First-principles data

formula, symmetry, method, remark, heat of formation [eV atom⁻¹]
RuTaV2, "F-43m, cubic", DFT (r2SCAN), -, -0.28
N2ScY2, "Cm, monoclinic", BLYP, doubtful: it includes the strain energy of another functional's geometry, -1.61
Ge4HfLa4Zr3, "C2/m, monoclinic", MACE-MPA-0 (machine-learned potential), -, -0.66
AsISe2Sr4, "P2/m, monoclinic", hybrid DFT (HSE06), -, -1.89